Simulation summary

r2SCAN+rVV10 gives a surface Ru atom (bonded to 9 Ru, and to 2 C of the adsorbate; 0.1 Å above the adsorbate-free surface's top heavy atom) beside intact adsorbed hexafluoroacetylacetone (enol) on pristine Ru(0001) (θ = 0.99 nm⁻²) a shortest Ru–Ru bond of 2.62 angstrom, a maximum bond distance r<sub>max</sub>(Ru–Ru) of 2.84 angstrom, a min. Ru-C bond length (C in adsorbate) of 2.11 angstrom and a max. Ru-C bond length (substrate-adsorbate) of 2.25 angstrom.